Computed values

We ran DFT-r2SCAN on the neutral point defect In_Ga (5-fold site) in Ga₂In₃N₈Sc₃ (Cm) (48-atom simulation cell, with respect to the elemental phases) and found that its formation energy is 0.3 eV.
When a neutral Si vacancy (next to 2 Ge and 2 Si) in Si4Ge3Sn (Cmm2) (32-atom cell, from the pure elements) is calculated with DFT (LDA) (remark: doubtful: it includes the strain energy of another functional's geometry), the formation energy is 3.0 eV.
We ran DFT-HSE06 on the neutral point defect v_Ti in Ba₂FeO₆Ti (Fm3̄m) (40-atom simulation cell, with respect to the elemental phases) (remark: doubtful: it includes the strain energy of another functional's geometry) and found that its formation energy is 13.4 eV.
When the neutral point defect v_F in disodium hexafluoroiridate (Na₂IrF₆) (P3̄1m) (27-atom simulation cell, with respect to the elemental phases) is calculated with DFT-HSE06 (remark: doubtful: it includes the strain energy of another functional's geometry), the formation energy is 4.1 eV.
We ran SevenNet-0 (machine-learned potential) on the neutral point defect Srᵢ in Ag₃Al₄AuSr₂ (P4̄m2) (30-atom simulation cell, with respect to the elemental phases) and found that its formation energy is 2.1 eV.
We ran DFT-HSE06 on the neutral point defect v_C (next to 3 Hf, 2 Nb and 1 Ti) in C₄Hf₂NbTi (P2/m) (32-atom simulation cell, with respect to the elemental phases) (remark: doubtful: it includes the strain energy of another functional's geometry) and found that its formation energy is 1.0 eV.
When the neutral point defect v_B (site 2 of 2) in B₈MgTa₃ (P6/mmm) (48-atom simulation cell, with respect to the elemental phases) is calculated with OFR2 (remark: doubtful: it includes the strain energy of another functional's geometry), the formation energy is 0.0 eV.
We ran DFT (LDA) on a neutral Tl interstitial in TlMnAlF6 (P312) (27-atom cell, from the pure elements) (remark: doubtful: it includes the strain energy of another functional's geometry) and found that its formation energy is 1.7 eV.
We ran PET-OMat-S (machine-learned potential) on the neutral point defect v_Zr in Se₃Tl₂Zr (P2₁/m) (24-atom simulation cell, with respect to the elemental phases) and found that its formation energy is 6.2 eV.
We ran DFT (LDA) on a neutral F vacancy (site 1 of 6) in a sheet of CaSb2F12 (30-atom cell, from the pure elements) (remark: doubtful: it includes the strain energy of another functional's geometry) and found that its formation energy is 3.4 eV.
When the neutral point defect v_Y (site 3 of 3) in S₇Y₈ (I4/mmm) (30-site supercell, μ_S at the S-rich limit) is calculated with DFT-r2SCAN, the formation energy is -2.6 eV.
When the neutral point defect v_Zr (next to 1 Hf, 12 Zn and 3 Zr) in ordered Hf₀.₂₅Zr₀.₇₅Zn₂ (P3m1) (36-atom simulation cell, with respect to the elemental phases) is calculated with PET-MAD-S 1.6 (machine-learned potential), the formation energy is 2.0 eV.
When the neutral point defect v_Ge (site 2 of 3) in C₃Ge₃Si₄Sn₂ (Pm) (24-atom simulation cell, with respect to the elemental phases) is calculated with DFT (LDA) (remark: doubtful: it includes the strain energy of another functional's geometry), the formation energy is 0.7 eV.
When the neutral point defect v_In in In₂NNi₆ (Fm3̄m) (36-atom simulation cell, with respect to the elemental phases) is calculated with r2SCAN+rVV10, the formation energy is 2.2 eV.
When a neutral S vacancy (site 2 of 3) in a sheet of Sb2S3 (30-atom cell, S-rich) is calculated with DFT (LDA) (remark: doubtful: it includes the strain energy of another functional's geometry), the formation energy is 1.1 eV.
When the neutral point defect v_Cu in CuLaSe₃Sr (P1̄) (36-atom simulation cell, with respect to the elemental phases) is calculated with DFT-HSE06 (remark: doubtful: it includes the strain energy of another functional's geometry), the formation energy is 1.4 eV.
When the neutral point defect Al_Ga (site 2 of 4) in AlGa₄In₃N₈ (Pm) (32-atom simulation cell, with respect to the elemental phases) is calculated with DFT-PBEsol, the formation energy is -1.6 eV.
When a neutral Se vacancy (site 7 of 8) in TiSn2PtSe8 (P1) (24-atom cell, from the pure elements) is calculated with r2SCAN+rVV10, the formation energy is 2.1 eV.
When the neutral point defect v_Ca (7-fold site) in Bi₃Ca₅O₁₂ (P6̄2m) (40-atom simulation cell, with respect to the elemental phases) is calculated with PET-MAD-S 1.6 (machine-learned potential), the formation energy is 7.2 eV.
When the neutral point defect v_Ti (next to 3 C and 3 N) in CN₄NbTi₄ (R3̄m) (40-atom simulation cell, with respect to the elemental phases) is calculated with MACE-MPA-0 (machine-learned potential), the formation energy is 5.0 eV.
When a neutral O vacancy in CaC4O4 (I41/amd) (36-atom cell, from the pure elements) is calculated with DFT-PBEsol, the formation energy is 4.5 eV.
We ran DFT-PBEsol on a neutral Zn-on-La antisite (next to 4 Si and 3 Zn) in La2ZnSi (P21/m) (32-atom cell, from the pure elements) and found that its formation energy is 1.9 eV.
When the neutral point defect Sc_Zn in Ag₂ScZn (P4mm) (32-atom simulation cell, with respect to the elemental phases) is calculated with DFT-HSE06 (remark: doubtful: it includes the strain energy of another functional's geometry), the formation energy is 0.4 eV.
We ran DFT-PBEsol on a neutral Hf interstitial in HfZr3O8 (C222) (36-atom cell, from the pure elements) (remark: doubtful: a label or description may not fit the structure that was computed) and found that its formation energy is 3.4 eV.
When the neutral point defect v_Au in AuCNb₂ (R3̄m) (28-atom simulation cell, with respect to the elemental phases) is calculated with PET-OMAD-S (machine-learned potential), the formation energy is 1.9 eV.
We ran DFT-PBEsol on a neutral Ti-on-Cu antisite in Ti3Ru2Cu (P4/mmm) (24-atom cell, from the pure elements) and found that its formation energy is 0.6 eV.
When the neutral point defect Bᵢ in molybdenum mononitride (MoN) (Pm3̄m) (24-site supercell, μ_Mo at the Mo-rich limit) is calculated with DFT-HSE06 (remark: doubtful: it includes the strain energy of another functional's geometry), the formation energy is -0.6 eV.
When the neutral point defect Ge_Ru in Ca₂Ge₂NiRu (P4̄m2) (24-atom simulation cell, with respect to the elemental phases) is calculated with DFT (LDA) (remark: doubtful: it includes the strain energy of another functional's geometry), the formation energy is 0.3 eV.
We ran DFT-HSE06 on a neutral O interstitial in PNO (I212121) (48-atom cell, from the pure elements) and found that its formation energy is 1.5 eV.
We ran DFT (LDA) on the neutral point defect v_Y in AgS₂Y (Pnma) (32-atom simulation cell, with respect to the elemental phases) (remark: doubtful: it includes the strain energy of another functional's geometry) and found that its formation energy is 8.1 eV.
We ran DFT-HSE06 on the neutral point defect Hf_Al in AlHf₆Mo (C2/m) (32-atom simulation cell, with respect to the elemental phases) (remark: doubtful: it includes the strain energy of another functional's geometry) and found that its formation energy is 2.9 eV.
When a neutral K-on-In antisite in K2NaInAs2 (C2/c) (24-atom cell, from the pure elements) is calculated with LAK (remark: doubtful: it includes the strain energy of another functional's geometry), the formation energy is 2.4 eV.